{"compound": "gas-phase dissociative ionization e⁻ + CoCp(CNMe) → Co(CNMe) + Cp⁺ + 2 e⁻", "system": "CNMe: methyl isocyanide", "method": "B2GP-PLYP-D3(BJ)//ωB97X-D3(BJ)", "remark": "not checked against measurements", "thermochemical threshold at 0 K [eV]": 12.26}
{"compound": "gas-phase electron-impact dissociative ionization e + CoI3 → CoI2⁺ + I + 2e", "method": "CCSD(T)//ωB97X-D3(BJ)", "remark": "not checked against measurements; some of this molecule's thresholds have a large triples correction; includes a large, rough spin-orbit shift; a ground state's spin is unsure", "thermochemical threshold at 0 K [eV]": 10.36}
{"compound": "gas-phase dissociative electron attachment e⁻ + BH2(SMe) → BH2 + SMe⁻", "method": "r²SCAN-D4//ωB97X-D3(BJ)", "remark": "not checked against measurements", "thermochemical threshold at 0 K [eV]": 2.93}
{"compound": "the gas-phase ion-pair formation e⁻ + Ir(Me-amd)(C2H4) → Ir(Me-amd)⁻ (rearranged) + C2H4⁺ + e⁻", "system": "Me-amd: N,N'-dimethylacetamidinato", "method": "B2GP-PLYP-D3(BJ)//ωB97X-D3(BJ)", "remark": "not checked against measurements; includes a large, rough spin-orbit shift; spin-contaminated", "thermochemical threshold at 0 K [eV]": 12.33}
{"compound": "gas-phase dissociative electron attachment e⁻ + HCOOMe → O2CH⁻ + CH3", "system": "parent molecule: methyl formate", "method": "r²SCAN-D4//ωB97X-D3(BJ)", "remark": "not checked against measurements", "thermochemical threshold at 0 K [eV]": 0.15}
{"compound": "dissociative attachment process e + CF3CH2OH → H + OCH2CF3⁻ in the gas phase", "system": "parent molecule: 2,2,2-trifluoroethanol", "method": "CCSD(T)//ωB97X-D3(BJ)", "remark": "not checked against measurements", "thermochemical threshold at 0 K [eV]": 2.02}
{"compound": "gas-phase dissociative electron attachment e⁻ + Si(O)Me → SiMe + O⁻", "method": "B2GP-PLYP-D3(BJ)//ωB97X-D3(BJ)", "remark": "not checked against measurements", "thermochemical threshold at 0 K [eV]": 4.75}
{"compound": "the gas-phase ion-pair formation e⁻ + Mo(NMe2)2 → Mo(NMe2)⁺ + NMe2⁻ + e⁻", "method": "ωB97M-V//ωB97X-D3(BJ)", "remark": "not checked against measurements", "thermochemical threshold at 0 K [eV]": 8.79}
{"compound": "dissociative attachment process e + MoO2FCl → Cl + MoO2F⁻ in the gas phase", "method": "B2GP-PLYP-D3(BJ)//ωB97X-D3(BJ)", "remark": "not checked against measurements", "thermochemical threshold at 0 K [eV]": 2.23}
{"compound": "dissociative attachment process e + CHF2Cl → F + CHFCl⁻ in the gas phase", "method": "B2GP-PLYP-D3(BJ)//ωB97X-D3(BJ)", "remark": "not checked against measurements", "thermochemical threshold at 0 K [eV]": 3.91}
{"compound": "gas-phase dissociative electron attachment e⁻ + nPr → C2H4 + CH3⁻", "system": "parent molecule: propyl radical", "method": "CCSD(T)//ωB97X-D3(BJ)", "remark": "not checked against measurements", "thermochemical threshold at 0 K [eV]": 0.89}
{"compound": "the gas-phase ion-pair formation e⁻ + RuCl3(OH) → RuCl2(OH)⁺ + Cl⁻ + e⁻", "method": "B2GP-PLYP-D3(BJ)//ωB97X-D3(BJ)", "remark": "not checked against measurements", "thermochemical threshold at 0 K [eV]": 8.12}
{"compound": "gas-phase dissociative electron attachment e⁻ + MgH(NHMe) → Mg(NHMe)⁻ + H", "method": "r²SCAN-D4//ωB97X-D3(BJ)", "remark": "not checked against measurements", "thermochemical threshold at 0 K [eV]": 1.87}
{"compound": "F⁻ + IF4⁺ ion-pair channel of gas-phase IF5 under electron impact", "method": "ωB97M-V//ωB97X-D3(BJ)", "remark": "not checked against measurements", "thermochemical threshold at 0 K [eV]": 10.10}
{"compound": "the gas-phase dissociative electron attachment e⁻ + GaF2(OH) → GaF2⁻ + OH", "method": "B2GP-PLYP-D3(BJ)//ωB97X-D3(BJ)", "remark": "not checked against measurements", "thermochemical threshold at 0 K [eV]": 1.41}
{"compound": "gas-phase dissociative electron attachment e⁻ + EtSH → C2H5 + SH⁻", "system": "parent molecule: ethanethiol", "method": "PBE0-D3(BJ)//ωB97X-D3(BJ)", "remark": "not checked against measurements", "thermochemical threshold at 0 K [eV]": 0.87}
{"compound": "dissociative attachment process e + HNSi → Si + NH⁻ in the gas phase", "system": "parent molecule: iminosilylene", "method": "B2GP-PLYP-D3(BJ)//ωB97X-D3(BJ)", "remark": "not checked against measurements", "thermochemical threshold at 0 K [eV]": 6.22}
{"compound": "dissociative electron capture by C2HCl3 in the gas phase giving CCl2 + CHCl⁻", "system": "parent molecule: trichloroethylene", "method": "CCSD(T)//ωB97X-D3(BJ)", "remark": "not checked against measurements", "thermochemical threshold at 0 K [eV]": 4.51}
{"compound": "gas-phase dissociative ionization e⁻ + ZnH(NEtMe) → ZnH⁺ + NEtMe + 2 e⁻", "method": "r²SCAN-D4//ωB97X-D3(BJ)", "remark": "not checked against measurements", "thermochemical threshold at 0 K [eV]": 10.91}
{"compound": "gas-phase dissociative ionization e⁻ + Si(NMe2)(OMe) → Si(OMe) + NMe2⁺ + 2 e⁻", "method": "B2GP-PLYP-D3(BJ)//ωB97X-D3(BJ)", "remark": "not checked against measurements; a ground state's spin is unsure; the ion is taken intact, though it has a lower isomer", "thermochemical threshold at 0 K [eV]": 12.76}
{"compound": "the gas-phase ion-pair formation e⁻ + AlMe3(PH3) → AlMe3⁻ + PH3⁺ + e⁻", "method": "B2GP-PLYP-D3(BJ)//ωB97X-D3(BJ)", "remark": "not checked against measurements", "thermochemical threshold at 0 K [eV]": 10.25}
{"compound": "gas-phase dissociative electron attachment e⁻ + HfH(NMe2)3 → HfH(NMe2)2⁻ + NMe2", "method": "r²SCAN-D4//ωB97X-D3(BJ)", "remark": "not checked against measurements", "thermochemical threshold at 0 K [eV]": 4.02}
{"compound": "gas-phase dissociative electron attachment e⁻ + SnMe(CF3) → SnMe⁻ + CF3", "method": "r²SCAN-D4//ωB97X-D3(BJ)", "remark": "not checked against measurements", "thermochemical threshold at 0 K [eV]": 1.24}
{"compound": "gas-phase ion-pair formation e⁻ + Mo(NtBu)Br → Mo(NtBu)⁺ + Br⁻ + e⁻", "method": "r²SCAN-D4//ωB97X-D3(BJ)", "remark": "not checked against measurements", "thermochemical threshold at 0 K [eV]": 7.06}